First-principles data

When hexacelsian (Al$_{2}$BaSi$_{2}$O$_{8}$) in P-3 is calculated with DD-r2SCANH with spin-orbit coupling, the calculated E$_{gap}$ is 9.09 eV. When TaHfAs (210) in Pnma is calculated with r²SCAN, the surface energy per unit area is 1.78 J m⁻². We ran r²SCAN on SmNaTe$_{2}$ in R-3m and found that its ρ is 5.42 g cm⁻³ and its formation energy with respect to competing phases is -104 meV per atom. We ran r²SCAN on Co$_{5}$Mn$_{6}$Ge (0001) in P3m1 and found that its surface energy per unit area is 1.91 J m⁻².